DFT results

| crystal | symmetry | case | functional | remark | substitution energy [eV] |
|---|---|---|---|---|---|
| MgZn2S3 | P3m1 | As substituting for S (site 5 of 6), 1 in 24 | MACE-MPA-0 (machine-learned potential) | - | 2.81 |
| In₃As₂Sb | P1, #1 | Ga substitutional on In (GaIn) (site 4 of 6), 1 in 12 | PET-OMAD-S (machine-learned potential) | - | -0.12 |
| ordered Ba₀.₅Sr₀.₅NbO₃ | I4/mmm, #139 | Fe substitutional on Nb (FeNb), 1 in 6 | LDA | doubtful | 3.13 |
| ordered Ge₁.₅Si₁.₅N₄ | Imm2, #44 | Al substitutional on Ge (AlGe) (6-fold site), 1 in 6 | PBEsol | - | -1.37 |
| wurtzite ZnS | P6₃mc, #186 | N substitutional on S (NS), 1 in 18 | r2SCAN | - | 3.45 |
| HfReS2Se2 | P-6m2 | As substituting for S, 1 in 8 | PET-MAD-S 1.6 (machine-learned potential) | doubtful: it includes the strain energy of another functional's geometry | 0.39 |
| Ag₃AsS₄ | P-43m, #215 | Ge substitutional on As (GeAs), 1 in 4 | LDA | doubtful: it includes the strain energy of another functional's geometry | -1.19 |
| ordered Ge₀.₅Si₀.₅O₂ | Cmmm, #65 | F substitutional on O (FO) (next to 2 Ge and 1 Si), 1 in 16 | PBE | - | 1.93 |